r²SCAN+U predicts that monoclinic Ba2CeTaO6 (C2/m) has a local magnetic moment on Ce of 0.93 Bohr magnetons. r²SCAN+rVV10 predicts that triclinic C8H20Br2CoO6 (P-1) has a local magnetic moment on Co of 2.55 Bohr magnetons and a local magnetic moment on Br of 0.04 Bohr magnetons. r²SCAN+U predicts that spinel CoCr2O4 (Fd-3m) has a local magnetic moment on Co of -2.48 Bohr magnetons and a local magnetic moment on Cr of 2.45 Bohr magnetons. r²SCAN+rVV10 predicts that 1T-VSe2 has a local magnetic moment on V of 1.23 Bohr magnetons and a local magnetic moment on Se of -0.13 Bohr magnetons.